{"formula": "Pt(111), with a quarter layer of O in fcc hollows (2×2)", "case": "surface Pt atom (bonded to 12 Pt; 3.5 Å below the surface's top heavy atom; one of 16 alike)", "xc": "RPBE ΔSCF on r²SCAN+rVV10 geometries", "Fermi-referenced Pt 4f7/2 XPS binding energy calibrated to a single measured peak [eV]": 70.99, "Pt 4f7/2 BE shift from the substrate signal [eV]": -0.07}